With r2SCAN, we obtain for CuI2Cl (P21/m) a mean separation ⟨d⟩ between chlorine and its 2 closest neighbors of 2.360 Å.

Calculations on Ag3Br4Cl (Cm) with r2SCAN yield a mean separation ⟨d⟩ between chlorine and its 2 closest neighbors of 2.526 Å and a mean separation ⟨d⟩ between bromine and its 2 closest neighbors of 2.612 Å.

With r²SCAN+D3(BJ), we obtain for Os2O2Br3Cl (C2) a mean separation ⟨d⟩ between chlorine and its 2 closest neighbors of 2.416 Å and a mean separation ⟨d⟩ between bromine and its 2 closest neighbors of 2.529 Å.

Calculations on V2KBr3Cl3 (Cm) with r2SCAN yield a mean separation ⟨d⟩ between chlorine and its 2 closest neighbors of 2.423 Å and a mean separation ⟨d⟩ between bromine and its 2 closest neighbors of 2.599 Å.

Calculations on KAg3ClF5 (Pm) with r2SCAN yield a mean separation ⟨d⟩ between chlorine and its 2 closest neighbors of 2.450 Å and a mean separation ⟨d⟩ between fluorine and its 2 closest neighbors of 2.222 Å.

Calculations on PbIn2HgCl4 (C2/m) with r2SCAN yield a mean separation ⟨d⟩ between chlorine and its 2 closest neighbors of 2.924 Å.

Calculations on Rb2O4ICl (C2/m) with HSE06 yield a mean separation ⟨d⟩ between chlorine and its 2 closest neighbors of 1.555 Å and a mean separation ⟨d⟩ between iodine and its 2 closest neighbors of 1.853 Å.

With HSE06, we obtain for Cd2K2F2Br3Cl (Pm) a mean separation ⟨d⟩ between chlorine and its 2 closest neighbors of 2.688 Å and a mean separation ⟨d⟩ between bromine and its 2 closest neighbors of 2.800 Å.